Within r2SCAN+rVV10, triclinic C24H32N6NiO12 in P-1 is found to have a me* (8° from [100]) of 6.5 m0 and a conduction-band effective mass 10° off the ac-plane normal of 15 m0.
orthorhombic Mn3Co2RhAs3 in Amm2 was studied in r²SCAN, where its average Bader volume of Mn equals 11.0 Å^3, its average Bader volume of Co equals 11.8 Å^3, its average Bader volume of Rh equals 16.6 Å^3 and its average Bader volume of As equals 17.1 Å^3.